DFT results

With PET-MAD-S 1.6+D3(BJ) (machine-learned potential), we obtain for Mg2SnSiN4 (I-4, No. 82) a bulk modulus of 154 GPa.
Calculations on fcc aluminium with revPBE+D3(BJ) yield a bulk modulus of 93 GPa. In experiments on it, the bulk modulus is 75 GPa (pure, soft).